Simulation summary

The (311) surface plane of Cu3Au-type Pd3Sn (6.0 Å thick film) was studied in PBEsol, where its mean nearest-neighbour distance equals 2.688 Å, its slab thickness d between the centres of the outermost atoms equals 4.632 Å and its minimum interatomic distance equals 2.673 Å.

Within PET-OMat-S (machine-learned potential), the (100) surface plane of monoclinic CoPd2 [C2/m] (19.4 Å thick film) is found to have a surface energy γ of 1.85 J m-2.

Within HSE06, a Cd-for-Cu substitution (site 1 of 2) in kesterite Cu2ZnSnSe4 [I-4] (10% Cd doping) is found to have a calculated largest E_g near the Fermi energy of 0.598 eV and a calculated E_gap (HOMO-LUMO) of 0.000 eV. As measured, undoped Cu2ZnSnSe4 (kesterite, I-4) has a band gap of 1.0 eV (approximate value).

orthorhombic Al2SbAs [Cmmm] was studied in mBJ, where its calculated E_g equals 1.60 eV.

Within PBEsol+D3(BJ), a neutral missing Se atom (site 1 of 6) in monoclinic In7GaTe2Se6 [Pm] (32-atom supercell, referenced to the pure elements) (remark: doubtful: it includes the strain energy of another functional's geometry) is found to have an energy of formation of 2.69 eV.

A Ca-for-Y substitution in monoclinic YVOSe2 [C2/m] (1 out of 6) was studied in r²SCAN, where its ΔE_sub equals 1.32 eV.

Within SevenNet-0 (machine-learned potential), monoclinic Mg3CdZn4O8 [C2] is found to have an enthalpy of formation of -1.83 eV atom⁻¹.

triclinic SnPtTeS3 [P1] was studied in HSE06, where its energy at which optical absorption first reaches 10 per micrometre equals 1.546 eV, its 589 nm reflectivity equals 41.79 %, its n(589 nm) equals 3.812, its 589 nm extinction coefficient equals 1.744, its n(193 nm) equals 1.918 and its 193 nm extinction coefficient equals 2.092.

A Cl-for-Te substitution (site 1 of 2) in rhombohedral Y8PtP3Te4 [R-3m] (6.25% Cl doping) was studied in r²SCAN, where its electronic density of states near the Fermi level (within about 0.4 eV) equals 0.517 states/eV per atom.

Within PBEsol, a substitutional Ni dopant (7-fold site) in alpha-B [R-3m] (1 out of 48) is found to have a calculated largest E_g near the Fermi energy of 0.389 eV and a calculated E_gap (HOMO-LUMO) of 0.000 eV. Experiment gives undoped B (β-B, R-3m) a band gap of 1.5 eV.

Bi2S2Se [Immm] was studied in HSE06, where its lattice parameter a equals 4.096 Å, its b-axis lattice constant equals 5.529 Å, its c-axis length equals 13.25 Å, its D_calc equals 6.208 g/cm³, its mean nearest-neighbour distance equals 2.815 Å and its minimum interatomic distance equals 2.786 Å.

Within HSE06, the (100) surface of Nb6VPt [I4/mmm] (9.1 Å film) is found to have an electronic density of states near the Fermi level (within about 0.2 eV) of 0.723 states/eV per atom.

Within r²SCAN, a neutral missing Ru atom in cubic MnRu2As [Fm-3m] (32-atom supercell, referenced to the pure elements) is found to have an energy of formation of 0.02 eV.

The (110) surface plane of tetragonal Nb8W [I4/mmm] (13.8 Å thick film) was studied in HSE06, where its workfunction equals 4.66 eV.

Within r2SCAN+SOC, cubic V6IrGe [Pm-3] is found to have an electronic density of states near the Fermi level (within about 0.4 eV) of 0.936 states/eV per atom.

Within HSE06, orthorhombic Ti2GaGe3 [Amm2] is found to have an electronic density of states near the Fermi level (within about 0.2 eV) of 0.253 states/eV per atom.